DFT results

alpha-As2Te3 (C2/m) was studied in HSE06@PBE, where its calculated minimum direct energy gap equals 0.915 eV. Experiment gives it a band gap of 1.0 eV (monoclinic, 0 K).